compound  symmetry  case  theory  remark  mean outward shift of the defect site's first shell of neighbours [Å]  largest shift of a host atom [Å]
Li2SrSe2  P-3m1  neutral Se vacancy, 30-atom cell  r²SCAN  -  0.014  0.070
BaPd3Ga4  P4/mmm  neutral Ba vacancy, 32-atom cell  r²SCAN  -  -0.034  0.059
orthorhombic LaHfCo10  #47  neutral V_Co center (site 2 of 5), 24-site supercell  r²SCAN  -  0.034  0.058
triclinic ordered Si1.25Ge1.75N4  #1  neutral V_N center (site 10 of 16), 28-site supercell  r²SCAN  -  -0.063  0.273
InAl2As3  P1  neutral Al-on-In antisite (site 2 of 2), 24-atom cell  r²SCAN  -  -0.125  0.141
monoclinic Ge7Si5  #6  neutral V_Si center (site 2 of 5), 24-site supercell  r²SCAN  -  -0.025  0.392
hexagonal Fe6AlGe  #187  neutral V_Fe center (site 2 of 2), 24-site supercell  r²SCAN  -  -0.014  0.096
TiCo6Al5  Cmmm  neutral Al-on-Co antisite (next to 7 Al and 1 Ti), 36-atom cell  r²SCAN  -  0.104  0.128
cubic HfWCr4  #216  neutral V_Cr center, 24-site supercell  r²SCAN  -  -0.049  0.059
orthorhombic SrAl2Te4  #66  neutral V_Te center (site 2 of 2), 28-site supercell  r²SCAN  -  -0.165  0.337
rhombohedral YPt2Al  #166  neutral Al_Pt center, 32-site supercell  r²SCAN  doubtful: the cell, or its vacuum, may be too small for this result  0.068  1.245
orthorhombic ordered Ga0.875Al0.125Sb  #25  neutral Al_Ga center (site 3 of 5), 32-site supercell  r²SCAN  -  0.011  0.011
trigonal In3Al3P4As2  #156  neutral V_In center (site 1 of 3), 36-site supercell  r²SCAN  -  -0.263  0.265
cubic RuPd7  #225  neutral V_Ru center, 32-site supercell  r²SCAN  -  0.017  0.017
CdZn2S3  Imm2  neutral Zn-on-Cd antisite, 30-atom cell  r²SCAN  -  -0.160  0.169
hexagonal Ta3B2As  #194  neutral As_B center, 36-site supercell  r²SCAN  -  0.189  0.252
Hf3Zr3AlBi2  P-62m  neutral Al-on-Bi antisite, 27-atom cell  r²SCAN  -  -0.081  0.092
hexagonal TiNi7  #187  neutral V_Ni center (site 2 of 3), 24-site supercell  r²SCAN  -  -0.029  0.142
cubic Cd6SnO8  #225  neutral V_O center (5-fold site), 30-site supercell  r²SCAN  -  -0.004  0.072
hexagonal BaCuSn  #187  neutral V_Ba center, 24-site supercell  r²SCAN  -  0.029  0.118
Ta3NbP4  Pmm2  neutral P vacancy (site 1 of 4), 32-atom cell  r²SCAN  -  0.017  0.056
cubic SrPd4Ag  #216  neutral V_Sr center, 24-site supercell  r²SCAN  -  -0.168  0.660
cubic ordered Hf0.5Zr0.5Fe2  #216  neutral V_Hf center, 24-site supercell  r²SCAN  -  -0.035  0.271
HfTi3C2Si2  Pm  neutral Si vacancy (10-fold site), 32-atom cell  r²SCAN  -  -0.061  0.292